formula & case & theory & remark & result \\
\hline
a bilayer of GaSe-type Ga2SSe (S-Ga-Ga-Se from the bottom) on GaS in AbbA AbbA stacking & sites lettered from the bottom, anions in capitals, strained to a common lattice & rev-vdW-DF2 & not checked against measurements; sensitive to the choice of valence shells & energy difference ΔE from the AbbA BccB stacking order 65.97 meV per unit cell; interlayer spacing d (between the facing atomic planes) 3.743 Å \\
a bilayer of GaSe-type Ga2SSe (S-Ga-Ga-Se from the bottom) in AbbA CaaC stacking & sites lettered from the bottom, anions in capitals & r2SCAN+rVV10 & not checked against measurements & energy difference ΔE from the AbbA BccB stacking order 1.96 meV per unit cell; out-of-plane potential difference (top minus bottom, in vacuum) 435.1 mV; interlayer charge transfer (electrons moved from the lower to the upper layer) -0.20 ×10¹² cm⁻² \\